Simulation summary

Within r²SCAN shifted to the HSE06 gap + spin-orbit coupling, Pb₂Rb₂CsBr₇ (space group C2/m, #12) is found to have a refractive index at long wavelengths of 2.02, an electronic permittivity of 4.09, a refractive index at 589 nm of 2.20, a birefringence at long wavelengths of 0.085, a birefringence at 589 nm of 0.150 and an onset of direct absorption at 1 per μm of 1.64 eV. Cu2HgSiTe3S (space group Cm) was studied in r²SCAN+rVV10 shifted to the HSE06 gap, where its refractive index at long wavelengths equals 3.27, its electronic permittivity equals 10.7, its refractive index at 589 nm equals 3.74, its birefringence at long wavelengths equals 0.292, its birefringence at 589 nm equals 0.298 and its onset of direct absorption at 1 per μm equals 0.99 eV. Cs3Na2I5 (space group Immm) was studied in r²SCAN+rVV10 shifted to the HSE06 gap, where its refractive index at long wavelengths equals 1.80, its electronic permittivity equals 3.24, its refractive index at 589 nm equals 1.84, its birefringence at long wavelengths equals 0.009, its birefringence at 589 nm equals 0.010 and its Abbe number equals 26. Within r²SCAN+rVV10 shifted to the HSE06 gap, InHgTlCl₂ (space group P2₁/m, #11) is found to have a refractive index at long wavelengths of 2.64, an electronic permittivity of 6.95, a refractive index at 589 nm of 3.09, a birefringence at long wavelengths of 0.227, a birefringence at 589 nm of 0.425 and an onset of direct absorption at 1 per μm of 2.07 eV. Mn₂ZnO₈ (space group P3̄, #147) was studied in r²SCAN+rVV10 shifted to the HSE06 gap, where its refractive index at long wavelengths equals 2.39, its electronic permittivity equals 5.73, its refractive index at 589 nm equals 2.65, its birefringence at long wavelengths equals 0.058, its birefringence at 589 nm equals 0.057 and its Abbe number equals 5.6. VLiCs₂I₆ (space group C2/m, #12) was studied in r²SCAN+U+rVV10 shifted to the HSE06 gap, where its refractive index at long wavelengths equals 2.06, its electronic permittivity equals 4.23, its refractive index at 589 nm equals 2.46, its birefringence at long wavelengths equals 0.020, its birefringence at 589 nm equals 0.211 and its onset of direct absorption at 1 per μm equals 2.05 eV. double perovskite IrPr₂NaO₆ was studied in r²SCAN shifted to the HSE06 gap, where its refractive index at long wavelengths equals 2.38, its electronic permittivity equals 5.69, its refractive index at 589 nm equals 2.47, its birefringence at long wavelengths equals 0.199, its birefringence at 589 nm equals 0.683 and its onset of direct absorption at 1 per μm equals 1.64 eV. Within r²SCAN+rVV10 shifted to the HSE06 gap, InTlNaCl₃ (space group P2₁/m, #11) is found to have a refractive index at long wavelengths of 2.43, an electronic permittivity of 5.89, a refractive index at 589 nm of 2.13, a birefringence at long wavelengths of 0.691, a birefringence at 589 nm of 0.724 and an onset of direct absorption at 1 per μm of 1.28 eV. Within r²SCAN+rVV10 shifted to the HSE06 gap, IrAg₂KCl₆ (space group R3̄, #148) is found to have a refractive index at long wavelengths of 1.87, an electronic permittivity of 3.48, a refractive index at 589 nm of 1.91, a birefringence at long wavelengths of 0.070, a birefringence at 589 nm of 0.081 and a Abbe number of 28. Within r²SCAN+rVV10 shifted to the HSE06 gap, BaGeS₂ (space group Pmc2₁, #26) is found to have a refractive index at long wavelengths of 2.70, an electronic permittivity of 7.27, a refractive index at 589 nm of 3.34, a birefringence at long wavelengths of 0.410, a birefringence at 589 nm of 1.294 and an onset of direct absorption at 1 per μm of 1.66 eV. Within r²SCAN shifted to the HSE06 gap, RhMgSr₂O₅ (space group Cmc2₁, #36) is found to have a refractive index at long wavelengths of 2.54, an electronic permittivity of 6.46, a birefringence at long wavelengths of 0.895, a birefringence at 589 nm of 2.204, an onset of direct absorption at 1 per μm of 1.63 eV and a calculated onset above band gap of 0.05 eV. AlScBi₂O₆ (space group P2₁/c, #14) was studied in r²SCAN shifted to the HSE06 gap, where its refractive index at long wavelengths equals 2.42, its electronic permittivity equals 5.84, its refractive index at 589 nm equals 2.52, its birefringence at long wavelengths equals 0.044, its birefringence at 589 nm equals 0.050 and its Abbe number equals 19. CdTlSeCl (space group P3m1, #156) was studied in r²SCAN+rVV10 shifted to the HSE06 gap, where its refractive index at long wavelengths equals 2.34, its electronic permittivity equals 5.46, its refractive index at 589 nm equals 2.54, its birefringence at long wavelengths equals 0.073, its birefringence at 589 nm equals 0.117 and its onset of direct absorption at 1 per μm equals 2.45 eV. Within r²SCAN+rVV10 shifted to the HSE06 gap, Ag(C₆H₆N₄)(PF₆) (space group P1̄, #2) is found to have a refractive index at long wavelengths of 1.67, an electronic permittivity of 2.79, a refractive index at 589 nm of 1.70, a birefringence at long wavelengths of 0.300, a birefringence at 589 nm of 0.331 and a Abbe number of 30. Within r²SCAN shifted to the HSE06 gap, Cs2KPdF6 (space group I4/mmm) is found to have a refractive index at long wavelengths of 1.58, an electronic permittivity of 2.49, a refractive index at 589 nm of 1.60, a birefringence at long wavelengths of 0.016, a birefringence at 589 nm of 0.010 and a Abbe number of 37. Within r²SCAN shifted to the HSE06 gap, VNpBaO₆ (space group P312, #149) is found to have a refractive index at long wavelengths of 2.16, an electronic permittivity of 4.66, a refractive index at 589 nm of 2.31, a birefringence at long wavelengths of 0.327, a birefringence at 589 nm of 0.472 and an onset of direct absorption at 1 per μm of 2.59 eV.